CCSD(T)//ωB97X-D3(BJ) gives the gas-phase ion-pair formation e⁻ + InMe(NCO) → InMe⁺ + NCO⁻ + e⁻ (remark: not checked against measurements) a thermodynamic threshold (T = 0 K) of 6.41 eV.
CCSD(T)//ωB97X-D3(BJ) gives the gas-phase dissociative electron attachment e⁻ + SiMe(OH) → Si(OH) + CH3⁻ (remark: not checked against measurements) a thermodynamic threshold (T = 0 K) of 3.10 eV.
PBE0-D3(BJ)//ωB97X-D3(BJ) predicts that neutral loss of PH3 on electron ionization of gaseous SnF4(PH3) (products: SnF4⁺ + PH3 + 2 e⁻) (remark: not checked against measurements) has a thermodynamic threshold (T = 0 K) of 14.45 eV.
r2SCAN-D4//ωB97X-D3(BJ) gives the gas-phase dissociative ionization e⁻ + SiCl2(NCO) → SiCl2 + NCO⁺ + 2 e⁻ (remark: not checked against measurements) a thermodynamic threshold (T = 0 K) of 15.09 eV.
r2SCAN-D4//ωB97X-D3(BJ) predicts that electron-impact ion-pair formation from gas-phase AlClBr2 giving AlBr2⁺ and Cl⁻ (remark: not checked against measurements) has a thermodynamic threshold (T = 0 K) of 8.90 eV.
CCSD(T)//ωB97X-D3(BJ) gives the gas-phase dissociative ionization e⁻ + Al(MeCp) → Al + MeCp⁺ + 2 e⁻ (remark: not checked against measurements; a ground state's spin is unsure) a thermodynamic threshold (T = 0 K) of 12.02 eV.
CCSD(T)//ωB97X-D3(BJ) predicts that Br atom elimination from AsOBr3 upon gas-phase electron capture to leave the AsOBr2⁻ anion (remark: not checked against measurements) has a thermodynamic threshold (T = 0 K) of -2.00 eV.
PBE0-D3(BJ)//ωB97X-D3(BJ) gives the gas-phase dissociative electron attachment e⁻ + AlF3(C2H4) → AlF2(C2H4)⁻ + F (remark: not checked against measurements) a thermodynamic threshold (T = 0 K) of 4.23 eV.
ωB97M-V//ωB97X-D3(BJ) gives e + HCOOH → H + HOCO+ + 2e (dissociative ionization, gas phase) (parent molecule: formic acid) a thermodynamic threshold (T = 0 K) of 12.20 eV.
CCSD(T)//ωB97X-D3(BJ) predicts that SH⁻ formation via Sb atom loss upon electron attachment to gas-phase Sb(SH) (remark: not checked against measurements) has a thermodynamic threshold (T = 0 K) of -0.01 eV.
ωB97M-V//ωB97X-D3(BJ) predicts that the gas-phase dissociative electron attachment e⁻ + Si(NH2)(NMe2)3 → Si(NMe2)3⁻ + NH2 (remark: not checked against measurements) has a thermodynamic threshold (T = 0 K) of 3.70 eV.
r2SCAN-D4//ωB97X-D3(BJ) gives the gas-phase dissociative ionization e⁻ + TeOF2 → TeOF + F⁺ + 2 e⁻ (remark: not checked against measurements) a thermodynamic threshold (T = 0 K) of 21.62 eV.
CCSD(T)//ωB97X-D3(BJ) predicts that electron-attachment-induced dissociation of gaseous ReS into S⁻ and a neutral rhenium atom (remark: not checked against measurements; a ground state's spin is unsure) has a thermodynamic threshold (T = 0 K) of 1.56 eV.
r2SCAN-D4//ωB97X-D3(BJ) gives the gas-phase ion-pair formation e⁻ + GeCl3(dmp) → GeCl2(dmp)⁺ + Cl⁻ + e⁻ (dmp: 3-dimethylaminopropyl) (remark: not checked against measurements) a thermodynamic threshold (T = 0 K) of 5.55 eV.
B2GP-PLYP-D3(BJ)//ωB97X-D3(BJ) predicts that the gas-phase dissociative ionization e⁻ + VO(OMe)2 → V(OMe)2 + O⁺ + 2 e⁻ (remark: not checked against measurements) has a thermodynamic threshold (T = 0 K) of 19.93 eV.
B2GP-PLYP-D3(BJ)//ωB97X-D3(BJ) predicts that the gas-phase dissociative ionization e⁻ + SnBrI2 → SnBrI + I⁺ + 2 e⁻ (remark: not checked against measurements) has a thermodynamic threshold (T = 0 K) of 11.22 eV.
CCSD(T)//ωB97X-D3(BJ) gives the gas-phase dissociative ionization e⁻ + GeMe(OH) → Ge(OH)⁺ + CH3 + 2 e⁻ (remark: not checked against measurements) a thermodynamic threshold (T = 0 K) of 9.66 eV.
ωB97M-V//ωB97X-D3(BJ) predicts that the gas-phase dissociative ionization e⁻ + SiCl(NMe2) → Si(NMe2) + Cl⁺ + 2 e⁻ (remark: not checked against measurements) has a thermodynamic threshold (T = 0 K) of 17.60 eV.
r2SCAN-D4//ωB97X-D3(BJ) gives the gas-phase dissociative electron attachment e⁻ + Co(CO)2(NO)(CNMe) → Co(CO)2(NO) + CNMe⁻ (as loosely held pieces) (CNMe: methyl isocyanide) (remark: not checked against measurements) a thermodynamic threshold (T = 0 K) of 2.09 eV.
PBE0-D3(BJ)//ωB97X-D3(BJ) predicts that the process HfClBr(g) + e⁻ → HfBr(g) + Cl⁺(g) + 2e⁻ (remark: not checked against measurements) has a thermodynamic threshold (T = 0 K) of 18.26 eV.
B2GP-PLYP-D3(BJ)//ωB97X-D3(BJ) predicts that the gas-phase dissociative electron attachment e⁻ + TiCl3(OEt) → TiCl2(OEt) + Cl⁻ (remark: not checked against measurements) has a thermodynamic threshold (T = 0 K) of 0.65 eV.
B2GP-PLYP-D3(BJ)//ωB97X-D3(BJ) predicts that the gas-phase dissociative electron attachment e⁻ + MoMeCl → MoMe⁻ + Cl (remark: not checked against measurements; spin-contaminated) has a thermodynamic threshold (T = 0 K) of 3.61 eV.
PBE0-D3(BJ)//ωB97X-D3(BJ) gives the gas-phase dissociative ionization e⁻ + HfCl2(OMe) → HfCl(OMe) + Cl⁺ + 2 e⁻ (remark: not checked against measurements; the spin-orbit correction may lower a closed shell slightly too much) a thermodynamic threshold (T = 0 K) of 18.25 eV.
B2GP-PLYP-D3(BJ)//ωB97X-D3(BJ) predicts that NSi2H6⁻ formation via Si atom loss upon electron attachment to gas-phase Si(NSi2H6) (remark: not checked against measurements) has a thermodynamic threshold (T = 0 K) of 1.64 eV.